Calculated properties

Compound	Space group	Theory	Result
Ba2 O6 Pu1 Sc1	No. 225	r2SCAN+U	E_form -3.42 eV/atom
Ba2 F8 Np1 Tl1	No. 119	r2SCAN	E_form -3.78 eV/atom
WSb3(PO4)6	R3	r2SCAN+U	bandgap pressure coefficient αP -35.9 meV/GPa; calculated dE_g/d ln V 1.99 eV; calculated direct-gap volume deformation potential aV 7.11 eV; bulk modulus under hydrostatic loading 55.4 GPa
Ce1 Cs4 S8 Y3	No. 166	r2SCAN+rVV10	effective mass of conduction electrons within the a–b plane 0.53 m_0; electron mass parallel to the c-axis 0.62 m_0
Ba1 Sb1 Sn1	No. 129	r2SCAN+rVV10	imaginary dielectric function ε2 (interband only) at 0.5 eV 2.2; imaginary dielectric function ε2 (interband only) at 0.75 eV 1.7; imaginary dielectric function ε2 (interband only) at 1 eV 2.8; imaginary dielectric function ε2 (interband only) at 1.25 eV 7.4; imaginary dielectric function ε2 (interband only) at 1.5 eV 14; imaginary dielectric function ε2 (interband only) at 2 eV 8.5
Au4 Ca3 In4	No. 71	r2SCAN	volume-specific absorption cross-section σ_abs/V of a small sphere in H₂O (400–700 nm) 20 μm²/μm³; volume-specific absorption cross-section σ_abs/V of a small sphere in H₂O (700–1350 nm) 5.6 μm²/μm³
Fe7Sn8	P2/m	r2SCAN	logarithmic volume derivative of the magnetic moment 0.82; bulk modulus under hydrostatic loading 84.8 GPa
Br2 Cd1 O2 Pb1 Sr1	No. 8	r2SCAN	electric field gradient Vzz at Cd -28.5 ×10²¹ V/m²; EFG asymmetry parameter η at the Cd site 0.10
Ag3 Li3 P2 S8	No. 1	HSE06	calculated min. direct gap 3.31 eV; calculated E_gap with SO coupling 3.30 eV
Ga1 Pd2 Sc3	No. 123	r2SCAN	cell volume per atom 18.2 Å³ per atom
Ca2TiSnSi2O10	P-1	r2SCAN	ΔE(VB1–VB2) 0.10 eV
C13H9AgN4O3	Cc	r2SCAN+rVV10	average Bader charge of Ag 0.65 e; average Bader charge of C 0.25 e; average Bader charge of O -0.58 e; average Bader charge of N -0.75 e; average Bader charge of H 0.09 e
Ag2 Mg3 Zn1	No. 123	r2SCAN	resistivity–mean free path product along the worst axis 11.8 ×10⁻¹⁶ Ω m²
Ag4 Ca2 Ga1 Zn3	No. 115	r2SCAN	width of the hyperbolic region 0.00 eV; mean imaginary dielectric constant ε₂ due to interband transitions at wavelengths of 800 to 2500 nm 43
As1 H1 Sr1 Zn1	No. 129	r2SCAN	E_form -0.79 eV/atom
Cs2 F6 La1	No. 189	r2SCAN	E_form -3.28 eV/atom
C9H9ClCuN5	No. 2	r2SCAN+rVV10	electric field gradient Vzz at Cu 4.91 ×10²¹ V/m²; EFG asymmetry parameter η at the Cu site 0.68; magnitude of CQ(Cu) 26.1 MHz; highest zero-field quadrupole resonance frequency of the Cu nuclei 14.0 MHz; electric field gradient Vzz at Cl 9.23 ×10²¹ V/m²; EFG asymmetry parameter η at the Cl site 0.20
Cu4 Sc1 Y3	No. 123	r2SCAN	volume-specific absorption cross-section σ_abs/V of a small sphere in H₂O (400–700 nm) 29 μm²/μm³; volume-specific absorption cross-section σ_abs/V of a small sphere in H₂O (700–1350 nm) 6.7 μm²/μm³
Ga1 Sc2	No. 194	r2SCAN	net spin moment 0.30 Bohr magnetons per atom
Cu3 Ge4 Y2 Zn1	No. 115	r2SCAN	cell volume per atom 17.1 Å³ per atom
MgGeO3	P21/m	r2SCAN+rVV10	magnitude of CQ(Ge) 28.7 MHz; highest zero-field quadrupole resonance frequency of the Ge nuclei 4.68 MHz
F6 Mn1 Ra1	No. 166	r2SCAN+U	average Bader charge of Ra 1.83 e; average Bader charge of Mn 2.27 e; average Bader charge of F -0.68 e
NaBeBO3	P-1	r2SCAN	electric field gradient Vzz at Na 0.89 ×10²¹ V/m²; EFG asymmetry parameter η at the Na site 0.52; magnitude of CQ(Na) 2.23 MHz; highest zero-field quadrupole resonance frequency of the Na nuclei 1.16 MHz; electric field gradient Vzz at Be 0.24 ×10²¹ V/m²; EFG asymmetry parameter η at the Be site 0.98
Hf2 Ir1 Mo1	No. 225	r2SCAN	perceptual lightness L* 76; a* 3; yellowness (b*) 2; C* (CIELAB color) 4
Sr2HIO6	P1	r2SCAN shifted to the HSE06 gap	refractive index (589 nm, 34° from c) 1.80; refractive index for 589 nm light polarised at an angle of 33° to the b-axis 1.82; 589 nm refractive index along an indicatrix axis inclined at 42° to a 1.84
NiRhB	C2/m	r2SCAN	perceptual lightness L* 78; a* 1; yellowness (b*) 6; C* (CIELAB color) 6
Cs2 F5 Yb1	No. 12	r2SCAN shifted to the HSE06 gap	refractive index (589 nm, 58° from c) 1.42; b-axis refractive index at 589 nm 1.43; 589 nm refractive index along an indicatrix axis inclined at 28° to a 1.43
tychite (Na6Mg2(CO3)4(SO4))	-	r2SCAN shifted to the HSE06 gap	threshold energy for direct absorption of 10 per micrometer 8.63 eV; α at 589 nm (direct transitions only) 0.00 per μm; ideal solar cell efficiency for a 0.5 μm thick absorber with direct absorption only 0.0 %
Co1 Ge1 Rh4 Zn2	No. 123	r2SCAN	E_form -0.39 eV/atom
V4GaPN2	P-6m2	r2SCAN	cell volume per atom 11.3 Å³ per atom
Cl7 Cu10 O16 Pb2 Se4	No. 8	r2SCAN+U+rVV10	electron occupation of the 4p subshell per selenium atom 2.1; DOS-weighted average of E − E_VBM over occupied Se 4p states -5.67 eV; electron occupation of the 3p subshell per chlorine atom 5.6; DOS-weighted average of E − E_VBM over occupied Cl 3p states -2.18 eV; electron occupation of the 2p subshell per oxygen atom 4.9; DOS-weighted average of E − E_VBM over occupied O 2p states -3.73 eV
Cu2Mg11O13	C2/m	r2SCAN	avg. Bader vol. (Cu) 9.0 Å³; avg. Bader vol. (Mg) 4.5 Å³; avg. Bader vol. (O) 13.6 Å³